DFT results

tetragonal S3 Si1 Y4 (I4/mmm) | DFT-HSE06 | calculated E_gap 0.00 eV
triclinic C₁₄H₁₄O₃ (P-1) | r2SCAN+rVV10 | density of states effective mass for electrons 9.4 m_0 | 300 K effective density of conduction-band states N_C 7.3e+20 cm^-3 | energy separation to the next conduction band 0.20 eV | effective mass of holes 27 m_0 | density of states effective mass of holes 13 m_0 | VB effective density of states at 300 K 1.1e+21 cm^-3
monoclinic Ge1 Li2 Pb1 S2 Se2 (C2) | DFT-r2SCAN | m_e* 0.48 m_0
monoclinic NdNbO₄ (neodymium niobate) (C2/c) | DFT-HSE06 (remark: 4f levels left out) | calculated minimum direct energy gap 5.35 eV
BaGeSi3O9 (P-6c2) | DFT-r2SCAN | effective mass of electrons in the (001) plane 0.64 m_0 | electron effective mass along the c axis 0.43 m_0
monoclinic Nb1 Pt7 (C2/m) | DFT-r2SCAN (remark: metallic, and in good metals electrons carry most of the heat) | K/G 2.90 | longitudinal sound velocity v_L 4.48 km/s | v_t 2.18 km/s | average speed of sound 2.45 km/s | Debye temperature T_D 292 K | lower limit of lattice thermal conductivity 0.79 W m-1 K-1
tetragonal Ba2 O9 V5 (P4/mmm) | DFT-HSE06 | largest sphere-integrated V moment magnitude 1.41 μB
orthorhombic Cs1 Cu1 Gd1 S3 (Cmcm) | r2SCAN+rVV10 | magnetization M 0.00 μB per atom
orthorhombic Br2 S2 Tb1 Tm1 (Pmm2) | r2SCAN+rVV10 | hole effective mass along the b axis 0.24 m_0 | hole eff. mass (a direction) 1.0 m_0 | c-axis hole effective mass 16 m_0
Cs4CdU3O12 (Im-3m) | DFT-r2SCAN | volume 17.0 A^3/atom
tetragonal Ag1 Pt5 Zn4 (P4/mmm) | DFT-r2SCAN | mean Pt Bader volume 18.1 Å³ | mean Ag Bader volume 14.9 Å³ | mean Zn Bader volume 10.0 Å³
orthorhombic Co1 Ir1 La4 (Cmmm) | DFT-r2SCAN | σ_abs/V for a small spherical nanoparticle in water at λ = 400–700 nm 19 μm²/μm³ | σ_abs/V for a small spherical nanoparticle in water at λ = 700–1350 nm 4.0 μm²/μm³
orthorhombic Bi1 F1 O4 S1 (Pnma) | DFT-HSE06 | calculated E_gap 5.71 eV
C2H16N2Na4O16P4Zn (P-1) | r2SCAN+rVV10 | energy offset between the first and second valence bands 0.02 eV
monoclinic As4 Li7 V1 (C2/c) | r2SCAN shifted to the HSE06 gap | refractive index along the b axis at 589 nm 3.77 | n (λ = 589 nm, E at 16° to c) 3.97 | n(589 nm) at 11° from the a axis 4.28
La12In3Ga (P4/mmm) | DFT-r2SCAN | calculated E_gap 0.00 eV
tetragonal Co1 Ge4 Ir1 (P4/mmm) | DFT-r2SCAN | colour parameter L* 77 | a* value 1 | CIE 1976 b* coordinate 2 | C* 2
monoclinic Ge1 O4 Sb1 Tl1 (P2₁/m) | r2SCAN+rVV10 | conduction-band mass along the layers 0.76 m_0 | density of states effective mass for electrons 2.4 m_0 | 300 K effective density of conduction-band states N_C 9.1e+19 cm^-3 | energy separation to the next conduction band 0.25 eV | effective mass of holes 1.7 m_0 | in-plane m_h* 1.5 m_0
CrTeBr (P3m1) | r2SCAN+rVV10 | spin splitting between the valence band edges 0.47 eV | conduction band edge splitting ΔE_c between spin channels 1.01 eV
cubic B1 Ir1 Ni1 (F-43m) | DFT-r2SCAN | σ_abs/V for a small spherical nanoparticle in water at λ = 400–700 nm 19 μm²/μm³ | σ_abs/V for a small spherical nanoparticle in water at λ = 700–1350 nm 4.0 μm²/μm³
orthorhombic Sn2 Zr1 (Fddd) | DFT-r2SCAN | unscreened Drude plasma frequency ħω_p 4.70 eV | smallest principal value of unscreened ħω_p 4.53 eV | energy of the lowest plasmon mode 15.48 eV | percentage of solar radiation absorbed by an opaque slab 43 % | fraction of daylight transmitted by a 10-nm-thick film 20 % | spectral width of the indefinite-permittivity range 0.00 eV
TaNb6Ge (R-3m) | DFT-r2SCAN | second-order elastic constant C11 248 GPa | second-order elastic constant C12 154 GPa | second-order elastic constant C13 130 GPa | second-order elastic constant C33 292 GPa | second-order elastic constant C44 36.8 GPa | second-order elastic constant C14 -13.7 GPa
rhombohedral Al7 Au3 Er1 (R-3c) | DFT-r2SCAN | Im ε_inter at ħω = 0.5 eV 20 | Im ε_inter at ħω = 0.75 eV 19 | Im ε_inter at ħω = 1 eV 24 | Im ε_inter at ħω = 1.25 eV 31 | Im ε_inter at ħω = 1.5 eV 29 | Im ε_inter at ħω = 2 eV 33
tetragonal Mg1 Rh1 Sr1 (I4/mmm) | DFT-r2SCAN | average Sr Bader charge 1.21 e | average Mg Bader charge 1.39 e | average Rh Bader charge -2.61 e
Y2Ir2Si (C2/c) | DFT-r2SCAN | σ_abs/V for a small spherical nanoparticle in water at λ = 400–700 nm 15 μm²/μm³ | σ_abs/V for a small spherical nanoparticle in water at λ = 700–1350 nm 5.9 μm²/μm³
tetragonal Au1 Cu1 V2 (P4mm) | DFT-r2SCAN (remark: metallic, and in good metals electrons carry most of the heat) | κ_e at 300 K (Wiedemann–Franz, PBEsol) 11 W m-1 K-1 | K/G 2.21 | longitudinal sound velocity v_L 4.70 km/s | v_t 2.49 km/s | average speed of sound 2.79 km/s | Debye temperature T_D 341 K | lower limit of lattice thermal conductivity 0.91 W m-1 K-1
CsGaCr2O8 (C2/m) | r2SCAN shifted to the HSE06 gap | direct absorption onset at α = 1 μm⁻¹ 3.96 eV | calculated absorption onset energy minus bandgap 0.18 eV | direct absorption onset at α = 10 μm⁻¹ 4.04 eV | direct absorption coefficient at 589 nm 0.00 per μm | ideal solar cell efficiency for a 0.5 μm thick absorber with direct absorption only 0.0 %
La11Co4In9 (P2/m) | DFT-r2SCAN | magnetization M 0.05 μB per atom
Al2VO4(OH)3 (C2/m) | DFT-r2SCAN | energy above the convex hull 0.0 meV per atom | E_coh per atom 5.32 eV/atom | mass density 2.66 g/cm3
Nb2Mn3Pt4 (C2/m) | DFT-r2SCAN | N(E_F) 0.55 per eV per atom
Ti3CrIn2C2 (P3m1) | DFT-r2SCAN | ρλ figure of merit along the worst transport axis 142 ×10⁻¹⁶ Ω m² | degree of spin polarization of the current -8 %
monoclinic Ga1 Ge1 N1 Sr2 (P2₁/m) | DFT-r2SCAN | electron effective mass along b 0.36 m_0 | electron m* at 29° relative to the a–b plane normal 0.47 m_0 | m_e* at 29° from a 2.4 m_0